DFT (r2SCAN) predicts that Pd6Ag5Al [Cmmm] has an Im ε_inter at ħω = 0.5 eV of 32, an Im ε_inter at ħω = 0.75 eV of 30, an Im ε_inter at ħω = 1 eV of 30, an Im ε_inter at ħω = 1.25 eV of 28, an Im ε_inter at ħω = 1.5 eV of 24 and an Im ε_inter at ħω = 2 eV of 16.

DFT (r2SCAN) predicts that orthorhombic FeMo5Nb6 [Immm] has a normalized volume derivative of the magnetic moment, (V/M)(dM/dV) of 2.96 and a bulk modulus of 211 GPa.

DFT (r2SCAN) gives hexagonal In2Pd3 [P63/mmc] an enthalpy of formation of -0.6 eV atom⁻¹.

DFT (r2SCAN) gives the 121Sb Mössbauer spectrum of SrCu4Sb2 [R-3m] a δIS (Sb, rel. to InSb) of 1.62 mm/s.